Calculated properties

[PET-OMat-S (machine-learned potential)] Ba2TaSnO6 (space group P4/mmm), -1.2% biaxial strain in the (100) plane: energy relative to the unstrained cell = 3.305 meV/atom, mean in-plane stress, positive in tension = -3.047 GPa
[PBEsol] AlIn3N7Sc3 (space group Cm, No. 8), +2% biaxial strain parallel to (001): volume = 11.7 Å³ per atom
[GW (G0W0 from PBE)] Cu2InGaO4 (space group P-3m1): calculated band gap = 1.63 eV
[PBEsol] KLiNbCl6 (space group F-43m): formation energy = -1.48 eV per atom
[rVV10] Pd2TeSeS2 (space group P21), at 6 GPa: lattice constant a = 6.189 Å, lattice constant b = 6.115 Å, lattice constant c = 6.214 Å, density = 6.828 g/cm³, mean distance to the nearest neighbour = 2.413 Å, shortest distance from S to its first shell of neighbours = 2.280 Å
[PET-OMat-S (machine-learned potential)] ordered In0.5Ga1.5O3 (space group Cm, No. 8), uniaxial [001] strain of -2%: energy relative to the unstrained cell = 1.483 meV/atom, uniaxial stress, positive in tension = -1.895 GPa
[PBEsol] GaBP2 (space group R3m), -0.5% uniaxial strain along [0001]: volume = 15.6 Å³ per atom
[PBE+D3(BJ)] ordered Rb0.75Li0.25Ge (space group Pnma, No. 62): formation energy = -0.26 eV per atom
[r²SCAN+rVV10] CuF2Li (space group P4/mmm, No. 123) (remark: doubtful): density of states within about 0.2 eV of the Fermi level = 0.117 states/eV per atom
[PBE] AlAs3Ga3P (space group Amm2, No. 38), uniaxial [010] strain of -0.8%: longest distance from Al to its first shell of neighbours = 2.457 Å, mean transverse strain = 0.177 %
[LDA] Al3As5In3P (space group P3m1, No. 156), -3% biaxial strain parallel to (0001): calculated smallest direct gap = 0.426 eV
[PBE] B4Cu2Fe8Zn3 (space group Cmmm, No. 65): lattice constant a = 8.229 Å, lattice constant b = 15.63 Å, lattice constant c = 2.723 Å